Calculated properties

Al2GeS4 (Cccm)
functional: r2SCAN shifted to the HSE06 gap
threshold energy for direct absorption of 1 per micrometer: 3.17 eV
calculated absorption onset relative to the band gap: 0.25 eV
threshold energy for direct absorption of 10 per micrometer: 3.26 eV
α at 589 nm (direct transitions only): 0.00 per μm
maximum theoretical PV efficiency for a 0.5-micrometer-thick absorber (direct absorption only): 3.1 %

CaMgVF6 (No. 163)
functional: HSE06
maximum absolute local magnetic moment on V (atomic-sphere integration): 2.28 Bohr magnetons

H2TeO4 (Pc)
functional: r2SCAN+rVV10
n(H 1s) per atom summed over filled states: 0.3
occupied H 1s band centre relative to the VBM: -6.09 eV
n(Te 5s) per atom summed over filled states: 0.7
occupied Te 5s band centre relative to the VBM: -10.27 eV
n(Te 5p) per atom summed over filled states: 1.3
occupied Te 5p band centre relative to the VBM: -5.99 eV

LiTl2CuS2 (Ibam)
functional: r2SCAN+rVV10 shifted to the HSE06 gap
long-wavelength index of refraction: 3.10
high-frequency relative permittivity: 9.60
n(589 nm): 3.96
birefringence in the long-wavelength limit: 0.152
Δn at 589 nm: 0.486
threshold energy for direct absorption of 1 per micrometer: 1.57 eV